We ran r2SCAN meta-GGA on the (010) Rb2Pb4O7 surface (space group #2) (Rb2PbO2 termination above O) and found that its outward shift δz of outer Rb atoms with respect to mid-slab is -0.19 Å, its outward shift δz of outer Pb atoms with respect to mid-slab is 0.08 Å and its outward shift δz of outer O atoms with respect to mid-slab is -0.07 Å. We ran r2SCAN with HSE06 band edges on N_Sb in half-Heusler TmPtSb (remark: further charges may be stable) and found that its unpaired electron number in the q = -1 state is 1 and its unpaired electron number in the q = -2 state is 0.00. We ran r2SCAN with HSE06 band edges on V_La in LaYZn2As2O2 (space group #99) (in the growth that favours it most) (remark: further charges may be stable) and found that its defect formation energy E^f for a mid-gap Fermi level is 2.55 eV. When the (001) Sr2Mg3Cu2 surface (space group #12) (Mg termination above Cu) is calculated with r2SCAN meta-GGA, the work function is 3.25 eV. We ran r2SCAN meta-GGA on the (110) fluorite-type neptunium dihydride surface (NpH2 termination above NpH2) and found that its work function is 1.90 eV. When the (010) surface of cesium tellurate (Cs2TeO4) (space group #62) (O termination above Cs2TeO2) is calculated with r2SCAN meta-GGA, the γ_surf is 0.22 J/m^2. When Al_Mg in magnesium bismuthate (Bi2MgO6) (space group #136) (in equilibrium with the phases into which the crystal would decompose) is calculated with r2SCAN with HSE06 band edges (remark: further charges may be stable), the energy of formation for net charge +1 with the electron chemical potential at the VBM is -1.09 eV. When H_i in ordered ZnSe0.75S0.25 (space group #215) (in the growth that favours it most) is calculated with r2SCAN with HSE06 band edges, the energy of formation for net charge +1 with the electron chemical potential at the VBM is 0.54 eV and the energy of formation for net charge -1 with the electron chemical potential at the VBM is 4.15 eV.